Formula  Symmetry  System  Method  Remark  Formation energy [eV per atom]
W8Zn  I4/mmm  -  r²SCAN  doubtful: it includes the strain energy of another functional's geometry  0.17
cubic Ni$_{7}$LuO$_{12}$  Im$\bar{3}$, No. 204  -  r²SCAN  -  -1.39
hexagonal Co$_{7}$Mn  P$\bar{6}$m2, No. 187  -  r²SCAN  doubtful  0.04
tetragonal CrBaLi$_{2}$O$_{4}$  I$\bar{4}$2m, No. 121  -  SCAN  doubtful: it includes the strain energy of another functional's geometry  -2.50
orthorhombic Bi$_{2}$ZnCaBa  Cmc2$_{1}$, No. 36  -  PBEsol  -  -0.74
ScZr4TiSi4  P4/m  -  r²SCAN  -  -0.89
tetragonal Pb$_{3}$NiBa  I4mm, No. 107  -  HSE06  doubtful: it includes the strain energy of another functional's geometry  -0.37
orthorhombic W$_{5}$Mn  Cmmm, No. 65  spins ferromagnetic  r²SCAN  doubtful: it includes the strain energy of another functional's geometry  0.12